DFT results

compound  symmetry  measured  theory  remark  formation energy [eV per atom]
monoclinic IrCuAg2Co2  C2/m, No. 12  -  LDA  doubtful: it includes the strain energy of another functional's geometry  0.39
monoclinic BiRuCa2O6  C2/m, No. 12  -  PBEsol  -  -1.91
InGa2Al2P5  I-4m2  -  PET-OMat-S (machine-learned potential)  -  -0.45
TaRh  Pmma  -  LDA  doubtful: it includes the strain energy of another functional's geometry  -0.46
tetragonal Au2Ta3  I4/mmm, No. 139  -  MACE-MPA-0 (machine-learned potential)  -  -0.12
C9H3Br2NO2S  C2/c  -  r2SCAN+D3(BJ)  -  -0.10
LaScAl4  Pmma  -  r2SCAN  -  -0.50
hexagonal cadmium oxide  P6_3mc, No. 186  CdO (fcc, Fm-3m): formation enthalpy = -258.2 kJ/mol (298 K)  r2SCAN  -  -1.18
monoclinic Sc2Li2SiS6  Cc, No. 9  -  PBEsol  -  -1.41
rhombohedral RbCN  R3m, No. 160  RbCN (Fm-3m): formation enthalpy = -117 kJ/mol, or -0.404 eV/atom (298.15 K)  PET-OMat-S (machine-learned potential)  -  -0.31
monoclinic Al3AsS3  Cm, No. 8  -  LDA  doubtful: it includes the strain energy of another functional's geometry  -0.93
Hf2V2C3  C2/m  -  PBEsol  -  -0.78